Simulation summary

formula & space group & theory & remark & ΔE_mix vs. Cm In₅P₄Sb and Cm Ga₅P₄Sb [meV/atom] \\
\hline
In3Ga2P4Sb & Cm & PBEsol+D3(BJ) & doubtful: it includes the strain energy of another functional's geometry & 3.098 \\